Simulation summary

| compound | case | functional | remark | number of contacts per unit area between film O and electrode Ru atoms [per nm²] | smallest interatomic separation between film-side O and electrode-side Ru [Å] | mean separation of film O and electrode Ru atoms in contact across the interface [Å] | number of contacts per unit area between film Zr and electrode Ru atoms [per nm²] | smallest interatomic separation between film-side Zr and electrode-side Ru [Å] | mean separation of film Zr and electrode Ru atoms in contact across the interface [Å] |
|---|---|---|---|---|---|---|---|---|---|
| short-circuited Ru(0001)/Hf0.5Zr0.5O2(111)/Ru(0001) capacitor with a polar Pca2_1 film | 6 cation planes thick, ordered alloy, hcp Ru strained to fit the film, abrupt single-domain model, polarization counted from cubic fluorite, with Zr in place of all the outermost cations at its top interface, polarized toward the top interface, at the interface that the polarization points away from | r²SCAN+rVV10 | not checked against measurements | 11.0 | 1.98 | 2.18 | 17.7 | 2.96 | 3.44 |